Calculated properties

formula; case; theory; remark; ¹⁷O isotropic hyperfine coupling constant [MHz]; smallest-magnitude principal component of the oxygen-17 hyperfine interaction [MHz]; ¹⁷O hyperfine principal value (intermediate in magnitude) [MHz]; largest-magnitude principal component of the oxygen-17 hyperfine interaction [MHz]
InGaZnO₄ (amorphous, quench rate = 3 K/ps); "O atom (neighbours In at 2.19 Å (which has 5 O), In at 2.21 Å (5 O), In at 2.23 Å (5 O), In at 2.32 Å (6 O); 2.64 Å from the defect) at an O vacancy (charge +1; the missing O was bonded to 2 In and 1 Zn; nearest metals Zn at 1.9 Å, In at 2.0 Å, In at 2.0 Å, Ga at 3.3 Å and Zn at 3.6 Å)"; LAK on r²SCAN geometries; "not checked against measurements; a learned potential made the glass; this form is never the stable one in HSE06"; -106; -93.0; -93.0; -132